DFT results

When a Ga atom (bonded to 5 O at 1.87 to 2.01 Å) in a-GaZnO (Ga:Zn = 5:1) (pristine structure from quench run 6) is calculated with HSE06 on r²SCAN geometries (remark: such values missed their lab check; a learned potential made the glass; the sign means little, as η is near 1), the NQCC C_Q for Ga-71 is -8.3 MHz.